Simulation summary

C11H10O2 in P-1 by r2SCAN+rVV10 -> calculated band gap 2.9 eV